PBEsol ΔSCF on r²SCAN+rVV10 geometries run on clean a-HfO2 slab, F atom (bonded to Hf of the surface) of reacted HF (split into F (on Hf) and H (on O)), 0.84 nm⁻² coverage (remark: its lab check passed, but had no case like this; one small patch, and a learned potential made the glass; other products may be lower) finished: F 1s BE (vs. E_vac of the adsorbate-free surface, one-point calibration to experiment) = 689.67 eV
HSE06 run on β-Ga2O3 in C2/m, #12, C–S complex (C_O–S_O), charge +1, spin 1/2, on the O site with 3 Ga at a mean 1.91 Å and the O site with 3 Ga at a mean 1.91 Å, about C1 symmetry, nucleus: Ga with 5 O at 1.92 to 2.03 Å, 4.29 Å from the atom with the most spin (remark: this charge is never the stable one) finished: ⁶⁹Ga quadrupole coupling constant = 25.6 MHz, quadrupole asymmetry parameter = 0.33, net spin within the atom's Voronoi cell = 0.014 electrons, s-orbital spin population in the atom's PAW sphere = 0.001 electrons, p contribution to the site's PAW-sphere spin magnetisation = 0.003 electrons, atomic d spin population ρd (PAW sphere) = 0.002 electrons
PBEsol on HSE06 geometries run on wurtzite AlN in P63mc, #186, Zn–Zr complex (Zn_Al–Zr_Al), charge +1, spin 1/2, about Cs symmetry, nucleus: N with 4 Al at 1.89 Å, 2.92 Å from the atom with the most spin, mean of 2 alike finished: isotropic ¹⁴N hfcc = 1.69 MHz, ¹⁴N anisotropic hyperfine constant b (A∥ = a + 2b) = 2.60 MHz, ¹⁴N nuclear quadrupole coupling constant = 0.31 MHz, net spin within the atom's Voronoi cell = 0.049 electrons
rev-vdW-DF2//r²SCAN+rVV10 run on β-Si3N4(0001) with 6.0 NH2 and 6.0 NH per nm², etch step (*N)SiF3 + CHF3(g) → *N(CHF2) + SiF4(g) (CHF3 breaking the last Si-N back bond; once the site has reacted with 2 HF), 1.50 nm² cell (remark: not checked against measurements) finished: pre-reaction adsorption energy (negative = favorable) = -0.34 eV, relative energy of the separated products (separated reactants = 0) = -0.45 eV, reaction energy from separated reactants to separated products at the most favorable site found = -0.64 eV, reaction energy ΔEr (free reactants to adsorbed products, desorption excluded) = -0.74 eV